Formula; Space group; Case; measured; Method; Heat of formation [eV/atom]
AgIn2; P-3m1; -; -; PBEsol; 0.0
triclinic AgNbMoO6; P-1; -; -; r2SCAN; -2.1
orthorhombic NaMgSb; Pnma; -; -; HSE06+D3; -0.6
tetragonal InTiTaO6; P42nm; -; -; r2SCAN; -2.8
orthorhombic LiGaSe2; Pna21; -; -; r2SCAN; -1.1
Pb2HoSbO6; R-3; no spin; -; r2SCAN; -2.1
cubic WSi; P213; -; -; r2SCAN; -0.2
xenotime YPO4; I41/amd; -; -; HSE06; -3.2
CrB-type VB; -; -; formation enthalpy -138.49 kJ/mol (298 K); r2SCAN; -0.9
Rb4KBi2; R-3m; -; -; r2SCAN+rVV10; -0.5
hexagonal Nb2MoC3; P63/mmc; -; -; r2SCAN; -0.4
SrCaPd2H2; P4mm; -; -; r2SCAN; -0.6
hexagonal Mn2Os7C; P-6m2; -; -; r2SCAN; 0.1
monoclinic TlSnF3; Cc; -; -; rev-vdW-DF2; -2.2
cubic LaNiBi; F-43m; -; -; r2SCAN+rVV10; -0.8
TaO(AsO4); Cc; -; -; r2SCAN; -2.2
orthorhombic ordered Na0.5Li1.5S; Pmn21; -; -; r2SCAN+rVV10; -1.4
Tc2C; P-31m; -; -; r2SCAN; 0.1
orthorhombic ordered Na0.5Li0.5ZnP; Pmc21; -; -; r2SCAN+rVV10; -0.5
triclinic Ba(SeH)2; P-1; -; -; r2SCAN+rVV10; -1.0
3R-LiTiS2; -; -; -; r2SCAN; -1.6
monoclinic Cs2SnH2Cl4; C2/m; -; -; r2SCAN; -1.3
tetragonal MgAuIn; P42/mmc; -; -; r2SCAN; -0.4
orthorhombic Pt3Al5Si; Imm2; -; -; r2SCAN; -0.9